Simulation summary

| Formula | System | Functional | Remark | Result |
|---|---|---|---|---|
| a shorted capacitor of tetragonal (P42/nmc) ZrO2 (100) between O-ended RuO2(100) electrodes | 8 cation planes thick, clamped to the polar phase's lattice, pseudocubic indices, fourfold axis in the plane along the polar phase's long axis, rutile RuO2 strained to fit the film, single domain | TASK on r2SCAN+rVV10 geometries | the same calculation in HSE06 missed its lab check; an electrode reconstructed; an interface reacted; sensitive to spin | (φn,top + φn,bottom)/2 3.14 eV; ΦBp (mean of top and bottom interfaces) 2.16 eV |
| a shorted capacitor of polar (Pca21) HfO2 (111) between Ru(0001) electrodes | 6 cation planes thick, hcp Ru strained to fit the film, abrupt single-domain model, polarization counted from cubic fluorite, with 1/2 F added for each outermost cation at its top interface, polarized away from the top interface | TASK on r2SCAN+rVV10 geometries | the same calculation in HSE06 missed its lab check | electron barrier Φe at the interface with negative bound polarization charge 3.11 eV; electron Schottky barrier height with polarization pointing toward the interface 2.88 eV; hole SBH at the interface on the tail side of the polarization vector 2.70 eV; φBp at the interface where P points from the film into the electrode 2.93 eV |
| wurtzite Ga0.67Sc0.33N(0001) film sandwiched between N-terminated ZrN(111) electrodes under short-circuit conditions | 8 cation layers thick, ordered alloy with minority cations in zigzag chains, rock-salt ZrN strained to match the film, abrupt interfaces, single domain | r2SCAN+rVV10 | the same calculation in HSE06 missed its lab check; an electrode reconstructed | electron barrier Φe at the interface with negative bound polarization charge 2.94 eV; electron Schottky barrier height with polarization pointing toward the interface 1.39 eV; hole SBH at the interface on the tail side of the polarization vector 0.47 eV; φBp at the interface where P points from the film into the electrode 2.02 eV |
| a shorted capacitor of wurtzite AlN (0001) between Ru(0001) electrodes | 8 cation planes thick, hcp Ru strained to fit the film, abrupt single-domain model, with 1/3 N added for each outermost cation at its top interface, polarized away from the top interface | r2SCAN+rVV10 | the same calculation in HSE06 missed its lab check | electron barrier Φe at the interface with negative bound polarization charge 2.50 eV; electron Schottky barrier height with polarization pointing toward the interface 3.20 eV; hole SBH at the interface on the tail side of the polarization vector 2.44 eV; φBp at the interface where P points from the film into the electrode 1.75 eV |
| wurtzite-phase Al0.67Sc0.33N(0001) layer between two molybdenum (110) contacts held at the same potential | 8 cation planes thick, ordered alloy with zigzag chains of the rarer cation, bcc Mo strained to fit the film, abrupt single-domain model, with 1/3 N removed for each outermost cation at its top interface, polarized toward the top interface | RPBE on r2SCAN+rVV10 geometries | the same calculation in HSE06 missed its lab check | electron barrier Φe at the interface with negative bound polarization charge 0.94 eV; electron Schottky barrier height with polarization pointing toward the interface 0.90 eV; hole SBH at the interface on the tail side of the polarization vector 2.03 eV; φBp at the interface where P points from the film into the electrode 2.07 eV |
| a shorted capacitor of tetragonal (P4mm) PbZr0.5Ti0.5O3 (001) between Pt(001) electrodes | 16 cation planes thick, ending in (Zr,Ti)O2 below and PbO above, ordered alloy, fcc Pt strained to fit the film, abrupt single-domain model, polarized toward the top interface | TASK on r2SCAN+rVV10 geometries | the same calculation in HSE06 missed its lab check | electron barrier Φe at the interface with negative bound polarization charge 1.78 eV; electron Schottky barrier height with polarization pointing toward the interface 1.46 eV; hole SBH at the interface on the tail side of the polarization vector 1.63 eV; φBp at the interface where P points from the film into the electrode 1.95 eV |
| shorted capacitor of wurtzite Al0.67Sc0.33N (0001) on Pt(111) and under Hf-ended HfN(111) | 8 cation planes thick, ordered alloy with zigzag chains of the rarer cation, fcc Pt and rock-salt HfN strained to fit the film, abrupt single-domain model, polarized toward the top interface | LDA on r2SCAN+rVV10 geometries | the same calculation in HSE06 missed its lab check; a band edge may be pinned at the Fermi level | electron barrier Φe at the interface with negative bound polarization charge 1.32 eV; electron Schottky barrier height with polarization pointing toward the interface 0.14 eV; hole SBH at the interface on the tail side of the polarization vector 1.12 eV; φBp at the interface where P points from the film into the electrode 2.30 eV |
| tetragonal-phase (P4mm) BaTiO3 (001) capacitor with a SrO-ended SrRuO3(001) lower electrode and a Pd(001) upper electrode, shorted | film of 17 cation planes, TiO2-terminated on both sides, cubic SrRuO3 perovskite and fcc palladium adopting the film's in-plane lattice, abrupt single-domain model, polarized away from the top interface | r2SCAN+rVV10 | the same calculation in HSE06 missed its lab check; sensitive to spin; a band edge is near the Fermi level in r2SCAN+rVV10, so carriers may spill into the film | electron barrier Φe at the interface with negative bound polarization charge 0.50 eV; electron Schottky barrier height with polarization pointing toward the interface 0.16 eV; hole SBH at the interface on the tail side of the polarization vector 1.71 eV; φBp at the interface where P points from the film into the electrode 2.06 eV |
| wurtzite Al0.86B0.14N(0001) film sandwiched between Ta-terminated TaN(111) electrodes under short-circuit conditions | 8 cation planes across the film, ordered cation sublattice with zigzag chains of the minority species, film's in-plane lattice imposed on NaCl-type TaN, no domain walls | r2SCAN+rVV10 | the same calculation in HSE06 missed its lab check; an interface reacted | electron barrier Φe at the interface with negative bound polarization charge 2.18 eV; electron Schottky barrier height with polarization pointing toward the interface 2.27 eV; hole SBH at the interface on the tail side of the polarization vector 2.93 eV; φBp at the interface where P points from the film into the electrode 2.84 eV |
| tetragonal P4mm PbZr0.5Ti0.5O3(001) ferroelectric capacitor with Rh(001) electrodes under short-circuit boundary conditions | single domain, 17 cation planes ending in PbO, alloy in an ordered configuration, fcc Rh strained to the film's lattice | RPBE on r2SCAN+rVV10 geometries | the same calculation in HSE06 missed its lab check; the electrode is strained by up to 6.0%; an interface reacted | electron barrier Φe at the interface with negative bound polarization charge 1.05 eV; electron Schottky barrier height with polarization pointing toward the interface 1.07 eV; hole SBH at the interface on the tail side of the polarization vector 1.43 eV; φBp at the interface where P points from the film into the electrode 1.42 eV |
| tetragonal P4mm BaTiO3(001) ferroelectric capacitor with Pt(001) electrodes under short-circuit boundary conditions | N = 17 cation planes, BaO-terminated, fcc Pt with the film's in-plane lattice constant, sharp-interface single-domain model, Pb on all terminal cation sites of the top interface, P oriented from the bottom interface toward the top | PBEsol with a finer k-mesh on r2SCAN+rVV10 geometries | the same calculation in HSE06 missed its lab check | electron barrier Φe at the interface with negative bound polarization charge 0.51 eV; electron Schottky barrier height with polarization pointing toward the interface 0.44 eV; hole SBH at the interface on the tail side of the polarization vector 1.32 eV; φBp at the interface where P points from the film into the electrode 1.38 eV |
| tetragonal P4mm PbZr0.5Ti0.5O3(001) ferroelectric capacitor with Ir(001) electrodes under short-circuit boundary conditions | t = 17 cation planes, (Zr,Ti)O2 at both ends, ordered alloy, fcc Ir electrode adopting the film lattice, abrupt interfaces, monodomain | PBEsol on r2SCAN+rVV10 geometries | the same calculation in HSE06 missed its lab check; carriers spilled into the film in r2SCAN+rVV10, so barriers and fields reflect a pinned band edge, not the interface | electron barrier Φe at the interface with negative bound polarization charge 0.93 eV; electron Schottky barrier height with polarization pointing toward the interface -0.15 eV; hole SBH at the interface on the tail side of the polarization vector 1.49 eV; φBp at the interface where P points from the film into the electrode 2.56 eV |
| wurtzite Zn0.67Mg0.33O(0001) film sandwiched between Rh-terminated RhAl(001) electrodes under short-circuit conditions | 8 cation layers, cation-ordered alloy with the minority species in zigzag chains, CsCl-structured RhAl strained into lattice match with the film, sharp-interface monodomain model | RPBE on r2SCAN+rVV10 geometries | the same calculation in HSE06 missed its lab check; the electrode is strained by up to 5.8%; a band edge may be pinned at the Fermi level | electron barrier Φe at the interface with negative bound polarization charge 0.16 eV; electron Schottky barrier height with polarization pointing toward the interface 0.41 eV; hole SBH at the interface on the tail side of the polarization vector 1.67 eV; φBp at the interface where P points from the film into the electrode 1.43 eV |
| wurtzite-phase Al0.67Sc0.33N(0001) layer between two platinum (111) contacts held at the same potential | 8 cation planes, ordered alloy with zigzag chains of the minority cation, fcc Pt strained to the film, abrupt single-domain model, first metal plane of the top electrode replaced by W, polarization pointing toward the top interface | RPBE on r2SCAN+rVV10 geometries | the same calculation in HSE06 missed its lab check; an electrode reconstructed | electron barrier Φe at the interface with negative bound polarization charge 1.60 eV; electron Schottky barrier height with polarization pointing toward the interface 1.37 eV; hole SBH at the interface on the tail side of the polarization vector 1.30 eV; φBp at the interface where P points from the film into the electrode 1.54 eV |